Computed values

We ran r²SCAN on Ta₅Te₄ in #87 (remark: doubtful: it relaxed to a cell whose proportions differ from the given one's by over 8%) and found that its enthalpy of formation is -0.2 eV atom⁻¹.
When Ba3Sr in Cmcm is calculated with GGA-PBEsol, the enthalpy of formation is 0.0 eV atom⁻¹.
We ran MACE-MPA-0 (machine-learned potential) on BaPbIn₄O₈ in #10 and found that its enthalpy of formation is -1.7 eV atom⁻¹.
When NaAgZnCdIn₂S₆ in #6 is calculated with GGA-PBEsol, the enthalpy of formation is -0.6 eV atom⁻¹.
When a sheet of molybdenum(IV) telluride (MoTe₂) is calculated with optB86b-vdW, the enthalpy of formation is -0.2 eV atom⁻¹.
We ran LDA on SrRu₂Ge₂ in #139 and found that its enthalpy of formation is -0.5 eV atom⁻¹.
When HfTiGe₄ in #12 is calculated with GGA-PBEsol, the enthalpy of formation is -0.4 eV atom⁻¹.
When LaIrCoP₂ in #119 is calculated with vdW-DF-cx (remark: doubtful: it includes the strain energy of another functional's geometry), the enthalpy of formation is -1.0 eV atom⁻¹.